[PBEsol Born charges] OH-terminated α-cristobalite SiO2(101) with 4.9 single Si-OH groups per nm², cell's unreacted O-H bonds (3, held in place) around the step O-H* + SiMe3Cl → O-SiMe2Cl* + CH4, simulation cell of 1.6 nm² (remark: not checked against measurements; rough, from few k-points): summed infrared intensity of their stretches (before the step, field normal to the surface) = 22 km/mol
[scalar-relativistic PBE0] isolated neutral In–Ta atom pair, lowest-energy state found, with respect to the isolated atoms (remark: not checked against measurements; lacks spin-orbit coupling, which matters here): interaction energy (1.8 Å apart) = 9.647 eV, interaction energy (2 Å apart) = 3.606 eV, interaction energy (2.2 Å apart) = 0.499 eV, interaction energy (2.4 Å apart) = -0.966 eV, interaction energy (2.6 Å apart) = -1.620 eV
[DD-RSH-CAM] ferroelectric LiNbO3, nickel interstitial: distance from the Ni atom to its nearest neighbour, O (charge +4) = 1.92 Å, distance from the Ni atom to its nearest neighbour, O (charge +3) = 2.00 Å, distance from the Ni atom to its nearest neighbour, O (charge +2) = 2.05 Å, distance from the Ni atom to its nearest neighbour, O (charge +1) = 2.03 Å
[rev-vdW-DF2] SiMe3Cl adsorbed on bare TiN(100), coverage 0.86 per nm², reacted: split into SiC3H9 (on N and Ti) and Cl (on Ti), 1 Si-Cl bond opened (remark: the same calculation in r2SCAN+rVV10 missed its lab check; other products may be lower): reactive adsorption energy from the gas (negative if exothermic) = -1.12 eV
[ωB97M-V//ωB97X-D3(BJ)] gaseous SiH3(tBu), name: (tert-butyl)silane: change in the cation's energy on relaxing from the neutral's geometry = -0.93 eV
[PBEsol ΔSCF on r2SCAN+rVV10 geometries] bare (111)-oriented iridium surface, C atom (in C4H10NSi; bonded to 2 H, N and C; one of 2 alike) of reacted SiH3(NEt2) (split into C4H10NSi (on Ir) and 3 × H (on Ir)), at a coverage of 0.98/nm² (remark: not checked against measurements; other products may be lower; the hole is probably overscreened in this small cell; a charge-transfer final state, so the main line may lie higher): core-level C 1s binding-energy shift (relative to C bonded to 2 H, N and C in gaseous SiH3(NEt2), after adding the adsorbate-free surface's work function) = -0.16 eV
[PBE0-D3(BJ)] gas-phase reaction MoHBr5 → MoBr4 + HBr (remark: not checked against measurements): reaction enthalpy at 298 K = -101.9 kJ/mol, reaction entropy at 298 K and 1 bar = 142 J/(mol K)
[r2SCAN+rVV10] Ru (0001), bare, butyltrihydroxysilane adsorbed, supercell area of 1.01 nm²: change in the cell's dipole moment on adsorption (positive if its positive end points outward) = 0.65 e Å, change in work function on adsorption = -1.17 eV, zero-point correction to the adsorption energy = 0.01 eV, harmonic entropy of adsorption (250 °C, 1 bar) = -211 J/(mol K)